Calculated properties

Task: estimate the MS2 result for TiRuPtCu (#47) (remark: doubtful).
Answer: electronic density of states near the Fermi level (within about 0.4 eV) 0.664 states/eV per atom

Task: estimate the LDA result for Nb2MoWS2Se6 (Pmm2) (1 + 1 superlattice).
Answer: electronic density of states near the Fermi level (within about 0.4 eV) 0.453 states/eV per atom

Q: What does PBE give for W6ReMo (#47) (superlattice, 2/2 stacking) (remark: doubtful: differences from other cells or methods may come from unequal k-meshes, smearings or other settings)?
A: The electronic density of states near the Fermi level (within about 0.4 eV) is 0.635 states/eV per atom.

Q: What does PBE give for Mn2Ni2SeSTe2 (P3m1) (2 + 2 superlattice) (remark: doubtful)?
A: The electronic density of states near the Fermi level (within about 0.4 eV) is 0.537 states/eV per atom, the near-EF spin polarization is 23.02 % and the maximum spin magnetic moment on a single atom is 3.747 μB.

Task: estimate the r2SCAN+rVV10 result for NiPtPd2Si4 (#6) (superlattice, 1/1 stacking).
Answer: electronic density of states near the Fermi level (within about 0.4 eV) 0.264 states/eV per atom

Task: estimate the PBE result for AgCuPdSn (#6).
Answer: electronic density of states near the Fermi level (within about 0.4 eV) 0.336 states/eV per atom

Task: estimate the PBEsol result for MnCoPtNi (#123).
Answer: electronic density of states near the Fermi level (within about 0.4 eV) 1.173 states/eV per atom, near-EF spin polarization -5.20 % and maximum spin magnetic moment on a single atom 3.075 μB

Q: What does PBEsol give for Sr2TaSnO6 (#123)?
A: The electronic density of states near the Fermi level (within about 0.4 eV) is 0.247 states/eV per atom.

Q: What does r2SCAN+SOC give for Mg3Sb2P4 (#215)?
A: The electronic density of states near the Fermi level (within about 0.4 eV) is 0.225 states/eV per atom.

Task: estimate the PBE result for AgNi2In (#123).
Answer: electronic density of states near the Fermi level (within about 0.4 eV) 0.532 states/eV per atom, Hill-averaged shear modulus GH 51.88 GPa, VRH-averaged elastic modulus E 137.2 GPa, elastic stiffness constant C11 188.7 GPa, elastic stiffness constant C12 83.57 GPa and elastic stiffness constant C13 114.2 GPa

Q: What does revPBE give for RuPtNi2Ge4 (#6)?
A: The electronic density of states near the Fermi level (within about 0.4 eV) is 0.408 states/eV per atom.

Q: What does LAK give for AuAgSn2 (#51)?
A: The electronic density of states near the Fermi level (within about 0.4 eV) is 0.330 states/eV per atom.

Task: estimate the LDA result for CoNiSi2Ge2 (R3m) (4 + 4 superlattice).
Answer: electronic density of states near the Fermi level (within about 0.4 eV) 0.262 states/eV per atom

Task: estimate the PBEsol result for Mg3Sb2As2P2 (#35) (superlattice, 1/1 stacking).
Answer: electronic density of states near the Fermi level (within about 0.4 eV) 0.253 states/eV per atom

Task: estimate the LDA result for AgAuNi2Pd2Sn2 (P3m1) (1 + 1 superlattice).
Answer: electronic density of states near the Fermi level (within about 0.4 eV) 0.492 states/eV per atom

Task: estimate the PBE+D3(BJ) result for Nb2S2TeSe (R3m) (2 + 2 superlattice).
Answer: electronic density of states near the Fermi level (within about 0.4 eV) 0.754 states/eV per atom

Task: estimate the r2SCAN result for Sn2ZrRuO6 (R3m).
Answer: electronic density of states near the Fermi level (within about 0.4 eV) 0.266 states/eV per atom, near-EF spin polarization -96.51 % and maximum spin magnetic moment on a single atom 1.438 μB

Task: estimate the rSCAN result for CoNiGeSi (#6) (superlattice, 1/1 stacking).
Answer: electronic density of states near the Fermi level (within about 0.4 eV) 0.382 states/eV per atom

Q: What does r2SCAN give for Pd2CoNiGe2Si2 (Pm) (2 + 2 superlattice) (remark: doubtful: the average over energy may be far from the value at the Fermi level itself, and can even change the other way)?
A: The electronic density of states near the Fermi level (within about 0.4 eV) is 0.287 states/eV per atom.

Task: estimate the PBE result for CoCu (#164).
Answer: electronic density of states near the Fermi level (within about 0.4 eV) 0.670 states/eV per atom, near-EF spin polarization -49.11 % and maximum spin magnetic moment on a single atom 1.633 μB

Q: What does PW91 give for GaAlSiO (#156)?
A: The electronic density of states near the Fermi level (within about 0.4 eV) is 0.362 states/eV per atom.

Q: What does PBEsol give for Li2Mg2BiAs (#11) (superlattice, 2/2 stacking)?
A: The electronic density of states near the Fermi level (within about 0.4 eV) is 0.133 states/eV per atom.

Q: What does PBEsol give for TiNbCuRuAl4 (#25) (superlattice, 1/1 stacking)?
A: The electronic density of states near the Fermi level (within about 0.4 eV) is 0.587 states/eV per atom.

Q: What does PBE give for K2La2BiSb (#44) (superlattice, 1/1 stacking)?
A: The electronic density of states near the Fermi level (within about 0.4 eV) is 0.651 states/eV per atom.

Task: estimate the r2SCAN result for Ta2NbCrP4 (#25) (superlattice, 1/1 stacking).
Answer: electronic density of states near the Fermi level (within about 0.4 eV) 0.376 states/eV per atom

Q: What does PBEsol give for TaMoAs2 (#11)?
A: The electronic density of states near the Fermi level (within about 0.4 eV) is 0.557 states/eV per atom.

Task: estimate the PW91 result for TiWCo4Al2 (P4/mmm) (1 + 1 superlattice).
Answer: electronic density of states near the Fermi level (within about 0.4 eV) 0.673 states/eV per atom, near-EF spin polarization 38.12 % and maximum spin magnetic moment on a single atom 0.948 μB

Task: estimate the PBEsol result for Ti2TaNbCu4 (#123) (remark: doubtful).
Answer: electronic density of states near the Fermi level (within about 0.4 eV) 1.005 states/eV per atom

Q: What does r2SCAN+D3(BJ) give for NaInI4 (P3m1)?
A: The electronic density of states near the Fermi level (within about 0.4 eV) is 0.624 states/eV per atom.

Task: estimate the LDA result for Ti4CN3 (#65).
Answer: electronic density of states near the Fermi level (within about 0.4 eV) 0.358 states/eV per atom

Task: estimate the PBE result for ordered FeSe0.5Te0.5 (#187).
Answer: electronic density of states near the Fermi level (within about 0.4 eV) 1.064 states/eV per atom, near-EF spin polarization -43.17 % and maximum spin magnetic moment on a single atom 2.236 μB

Q: What does PBEsol give for In2Al2P2BiSb (#6) (superlattice, 1/1 stacking)?
A: The electronic density of states near the Fermi level (within about 0.4 eV) is 0.197 states/eV per atom.